Within r2SCAN+rVV10, Nb_2 on single-layer MoS₂ (most stable isomer not lying flat on the surface) (remark: the heaped form may be barely stable, or a saddle) is found to have a shortest Nb-Nb distance in the cluster of 2.04 Å, a closest contact with a surface S atom of 2.59 Å, a net Bader charge of the cluster of 0.67 e, a μ_spin(cluster), Hirshfeld of 2.2 μB and an adhesion energy of the cluster to the support, without cluster relaxation energy (positive = attractive) of 1.59 eV.

Nb ad-cluster of 4 atoms on Cu(111) (most stable isomer not lying flat on the surface) was studied in r2SCAN+rVV10, where its shortest Nb-Nb distance in the cluster equals 2.52 Å, its closest contact with a surface Cu atom equals 2.51 Å, its net Bader charge of the cluster equals 1.33 e, its μ_spin(cluster), Hirshfeld equals 0.0 μB and its adhesion energy of the cluster to the support, without cluster relaxation energy (positive = attractive) equals 7.76 eV.